Computed values

r²SCAN+rVV10 run on HfSiO4 in the amorphous state, reaction Si-O + HCl → Si-Cl + H-O of one molecule with one Si-O bond, for cleavage of one typical Si–O bond of length 1.65 Å, Si center bound to 4 O, departing O bound to 1 Si and 2 Hf, angles at O of 125° and 137° to the bond (remark: a learned potential made the glass; the highest of 2 saddles; leaves out any barrier to the bond's final parting) finished: calculated supercell bandgap at the Γ point in the transition state = 3.40 eV
PBE0-D3(BJ) on r²SCAN+rVV10 geometries run on SrTiO3 in the amorphous state, reaction Sr-O + HF → Sr-F + H-O of one molecule with one Sr-O bond, one Sr–O bond (2.66 Å, chosen for a low saddle-point energy), Sr under attack 7-fold coordinated by O, leaving O shared by 1 Ti and 3 Sr at 81°, 107° and 136° to the bond (remark: a learned potential made the glass; the molecule falls apart with no barrier; the attacked bond doesn't fully break) finished: calculated zone-centre energy gap of the cell at the product geometry = 5.19 eV